{"formula": "MnFe₂O₄", "sg": "#216", "xc": "HSE06 hybrid DFT", "largest atomic spin magnetic moment [μB]": 4.008, "experimental value": "MnFe2O4 (spinel, Fd-3m): ordered moment = 4.6 μB (powder, for Mn, 4.2 K, mean over tetrahedral A site, about 81% Mn, rest Fe, neutron diffraction)"}